First-principles data

MgPd5Cu4 in P4/mmm; DFT (r2SCAN); Bader volume averaged over Mg sites: 5.3 Å³; Bader volume averaged over Pd sites: 17.4 Å³; Bader volume averaged over Cu sites: 11.1 Å³
Sc₅TiGa₆ in C2/m; DFT (r2SCAN); formation energy per atom: -0.6 eV/atom
EuNp(PO₄)₂ in P1̄; DFT (r2SCAN); V/N: 12 A^3/atom
ZnGa in Cmcm; DFT (r2SCAN); spectral width of the indefinite-permittivity range: 0.00 eV; average interband dielectric loss factor ε″ over the 800–2500 nm band: 72
Rb₃Ca(AsO₄)₂ in C2/m; hybrid DFT (HSE06); computed min. direct gap: 2.54 eV
Sc2Zn5Ga in Cmcm; DFT (r2SCAN); V/N: 17 A^3/atom
Y2ZnBi4 in P-4m2; r2SCAN+rVV10; nearest-neighbour Zn–Bi distance: 2.73 angstrom; Bi–Bi nearest-neighbor distance: 3.17 angstrom; nearest-neighbour Y–Zn distance: 3.27 angstrom
Nb₁₂InAl₃ in Pmmm; DFT (r2SCAN); DOS(E_F): 1.31 per eV per atom
TlCuAsSe₃ in P2₁/m; r2SCAN+rVV10; Bader volume averaged over Tl sites: 28.7 Å³; Bader volume averaged over Cu sites: 12.7 Å³; Bader volume averaged over As sites: 16.7 Å³; Bader volume averaged over Se sites: 28.2 Å³
V₂MnNi₉ in P4/mmm; DFT (r2SCAN) (remark: metallic, and in good metals electrons carry most of the heat); bulk-to-shear modulus ratio: 2.02; longitudinal speed of sound: 6.48 km/s; transverse elastic wave velocity v_t: 3.54 km/s; average sound speed v_avg: 3.95 km/s; Debye temperature θ_D: 529 K; κ_ph,min: 1.5 W/m·K
CaCrGe₃ in P6₃/mmc; DFT (r2SCAN); size of the Cr NMR quadrupolar coupling C_Q: 1.02 MHz; position of the highest-frequency peak in the chromium NQR spectrum: 0.512 MHz; germanium electric field gradient (V_zz): 1.74 ×10²¹ V/m²; asymmetry parameter of the electric field gradient at Ge: 0.63; size of the Ge NMR quadrupolar coupling C_Q: 8.23 MHz; position of the highest-frequency peak in the germanium NQR spectrum: 1.33 MHz
NbV₃W₄ in P4/mmm; DFT (r2SCAN); total DOS at the Fermi energy calculated with SOC: 0.77 per eV per atom; cohesive energy with SOC: 6.36 eV/atom